We ran DFT-PBEsol on the band of the skeletal bend at CH bonded to two C and Ir (mixed with the antisymmetric Ir-C stretch of CH bonded to two C and Ir; skeletal bend at Ir bonded to four C and O; the 4th highest in wavenumber of 4 such; one mode per cell) at the reacting site after the step O-H* + Ir(MeCp)(chd) → O-Ir(chd)* + MeCpH (chd = 1,3-cyclohexadiene) on α-cristobalite SiO2(101) slab bearing 4.9 single silanols (≡Si-OH) per square nanometer of surface (cell area 1.6 nm²) (remark: such values missed their lab check in r2SCAN+rVV10; the product may have lower forms) and found that its harmonic wavenumber is 442 cm-1.